gaseous Pt(CH3)2(NH2)Cp was studied in ωB97X-D3(BJ), where its net dipole moment equals 1.86 D.
Within rev-vdW-DF2, the loss of one H atom from adsorbed Mo(CH$_{2}$CHCHCH$_{2}$)$_{3}$ to the Mo(110) surface, leaving Mo(CH$_{2}$CHCHCH$_{2}$)$_{2}$(CH$_{2}$CHCCH$_{2}$)* and H*, at a NH precoverage of 9.1 per nm² (slab cell with a surface area of 1.75 nm²) (remark: this method missed its lab check on clean surfaces' barriers; the layer has a lower arrangement that the search missed; it binds differently on the clean surface) is found to have a ΔΔE_TS (covered − clean, each vs. gas phase) of 4.80 eV.
Within transition-state theory on PBEsol, a single Co adatom at an A step (with a square microfacet) of Rh(111) (remark: the same calculation in r2SCAN+rVV10 missed its lab check on barriers) is found to have a Γ$_{hop}$ per path for step descent at 25 °C of 310 s⁻¹, a Γ$_{hop}$ per path for step descent at 100 °C of 31000 s⁻¹, a Γ$_{hop}$ per path for step descent at 250 °C of 6.1e+06 s⁻¹ and a Γ$_{hop}$ per path for step descent at 400 °C of 1.1e+08 s⁻¹.
Within G0W0@ωB97X-D3(BJ)//ωB97X-D3(BJ), gaseous CoCl2(thf) (name: dichloro(tetrahydrofuran)cobalt) (remark: not checked against measurements) is found to have a binding energy of occupied level 31, counted from the highest, with levels of like energy grouped of 18.2 eV, a binding energy of occupied level 32, counted from the highest, with levels of like energy grouped of 18.4 eV, a binding energy of occupied level 33, counted from the highest, with levels of like energy grouped of 20.9 eV, a binding energy of occupied level 34, counted from the highest, with levels of like energy grouped of 20.9 eV, a binding energy of occupied level 35, counted from the highest, with levels of like energy grouped of 23.6 eV and a binding energy of occupied level 36, counted from the highest, with levels of like energy grouped of 24.9 eV.
Ru(tmm)(CO)$_{3}$* → Ru(CO)$_{3}$* + tmm* on Ru(10$\bar{1}$5) carrying 11.8 H per 100 Å² (1.69 nm² cell, tmm: trimethylenemethane) was studied in harmonic transition-state theory on rev-vdW-DF2 (remark: this method missed its lab check on clean surfaces' barriers; may be too fast, as any rise to the separated fragments isn't counted), where its log10 γ (reaction probability per gas-phase collision with the surface, no blocking by the layer, 300 °C) equals 0.0.
Ti at the Σ19 (331) symmetric tilt boundary about the [1$\bar{1}$0] axis in fcc Al (solute on the Al site 1.3 Å away from the interface plane, boundary area of 0.87 nm² per solute atom) was studied in DFT-r2SCAN (remark: this method missed its lab check; may depend on the cell's size), where its solute segregation energy, referenced to a substitutional site in bulk Al (negative values favour segregation) equals 0.57 eV.
Si$_{2}$H$_{6}$* → SiH$_{3}$SiH$_{2}$* + H*, Ni/Si-terminated NiSi(111), 1.9 Me-amd nm⁻² precoverage (1.54 nm² cell, Me-amd: N,N'-dimethylacetamidinate) was studied in harmonic transition-state theory on rev-vdW-DF2 (remark: this method missed its lab check on clean surfaces' barriers; an adsorbed state may be short-lived; the layer rearranges into a higher form than its reference, and a lower one may exist; the search may have missed a lower arrangement of the layer; getting through the layer probably has a higher barrier), where its 200 °C forward rate constant, log10(k/s⁻¹) equals 9.8, its 300 °C forward rate constant, log10(k/s⁻¹) equals 10.0 and its 400 °C forward rate constant, log10(k/s⁻¹) equals 10.2.
Within r²SCAN+rVV10, the reaction O-H* + TiCp(NMe2)3 → O-Ti(C5H5)(NMe2)2* + HNMe2 (first ligand exchange) on hydroxylated α-Al2O3(0001), with 15.3 bridging OH per nm² (1.37 nm² cell) (remark: other bonds change too) is found to have a slab HOMO energy vs. vacuum after reaction (any gas-phase product removed) of -4.99 eV, a lowest unoccupied energy level of the product slab with respect to vacuum, without any gaseous by-product of -2.53 eV and a μ$_{after}$ − μ$_{before}$ for the surface in this step (per cell, outward component, without any gaseous product) of -0.25 e Å.